Calculated properties

Ga4As3N (space group P-43m) was studied in DFT-r2SCAN, where its shear modulus equals 52 GPa and its Young's modulus equals 131 GPa.
Within DFT-HSE06, Ba4HfO12Pt2Ti (space group P-3m1, no. 164) is found to have a calculated least direct gap of 3.66 eV and a calculated band gap with spin-orbit coupling of 3.42 eV.
Within r2SCAN+rVV10, Al2MgSb4Si (space group I-4, no. 82) is found to have a net moment of 0.00 μB/atom.
Cs3Ge3As (space group R3m) was studied in DFT-HSE06, where its energy of formation equals -0.27 eV/atom.
A H interstitial (H_i) in scandium titanium carbide Sc2Ti2C3 (space group C2/m, no. 12) was studied in DFT-r2SCAN, where its binding energy of one added H atom equals 1.44 eV, its volume that one added H atom takes up equals -1.1 Å³ and its change of the cell's net moment with one H atom added equals -1.78 μB.
Within r2SCAN+rVV10, the vanadium telluride V19Te16 (space group Pm, no. 6) is found to have a net moment of 0.08 μB/atom.
Within r2SCANh, Y8Al15TcN24 (space group P1) is found to have a calculated band gap with spin-orbit coupling of 1.52 eV, a density of 4.32 g/cm³ and an energy above competing phases of 146 meV/atom.
Mn8WSi15O40 (space group P-1) was studied in r2SCAN+U (remark: the magnetic order is undecided), where its net moment equals 0.34 μB/atom.
Within DFT-PBEsol, the (102) surface of L10 PtZn (space group P4/mmm) is found to have a work function of 4.75 eV.
The (11-1) surface of rubidium chromium selenide Rb2CrSe3 (space group C2/m, no. 12) was studied in r2SCAN+rVV10, where its ionization energy equals 4.00 eV.
Within DFT-r2SCAN, Zn22Be3S24 (space group P1) is found to have a net moment of 0.00 μB/atom.
The (0001) surface of CrIr3 intermetallic (space group P63/mmc, no. 194) was studied in DFT-r2SCAN (remark: on the second side of (0001), with the saddle 0.05 eV below the gas), where its barrier to splitting gaseous H2O in r2SCAN equals 0.00 eV.